O-covered CoSi₂(111), Si-Co-Si trilayer terminated (0.9 O per nm², starting from the bare surface) (1.10 nm² cell) was studied in r2SCAN+rVV10, where its mean Bader charge before the modification (surface Co bonded to 1 O of the added atoms) equals -1.02 e, its mean Bader charge after the modification (surface Co bonded to 1 O of the added atoms) equals -0.45 e, its mean length of the intact back bonds to Si before the modification (surface Co bonded to 1 O of the added atoms) equals 2.287 Å and its mean length of the intact back bonds to Si after the modification (surface Co bonded to 1 O of the added atoms) equals 2.358 Å.